{"compound": "(001)-oriented rock-salt HfN surface", "system": "d_slab = 9.1 Å", "method": "r2SCAN+D3(BJ)-ATM", "electron work function [eV]": 2.30, "measured": "HfN (Fm-3m): work function 3.7 eV"}
{"compound": "(112̄0)-oriented NiAuSn₂ surface", "space_group": "P3̄m1, #164", "system": "d_slab = 10.4 Å", "method": "rSCAN", "electron work function [eV]": 4.68}
{"compound": "(010)-oriented GeSi₃C surface", "space_group": "Cm, #8", "system": "d_slab = 5.3 Å", "method": "r2SCAN meta-GGA", "electron work function [eV]": 4.86}
{"compound": "(100)-oriented RuNi surface", "space_group": "C2/m, #12", "system": "d_slab = 8.3 Å", "method": "DFT-LDA", "electron work function [eV]": 5.37}